Calculations on a surface Si atom (bonded to 5 N, and to F of the adsorbate; 3.0 Å below the adsorbate-free surface's top heavy atom) beside reacted NF3 (split into N2 (with N from the slab, with no bond to the surface), 2 × F (on Si) and HF (with H from the slab, with no bond to the surface)) on a-Si3N4 with 4.3 NH2/nm² and 4.3 NH/nm² (areal coverage of 0.86 per square nanometer) with HSE06 ΔSCF on r²SCAN+rVV10 geometries (remark: its lab check passed, but had no case like this; one small patch, and a learned potential made the glass; the surface is metastable, as it has a lower form; other products may be lower) yield a core-level Si 2p3/2 binding energy (from the vacuum level of the adsorbate-free surface, calibrated to one measured line) of 105.75 eV and a core-level Si 2p3/2 binding-energy shift (relative to the substrate's own line) of 0.48 eV.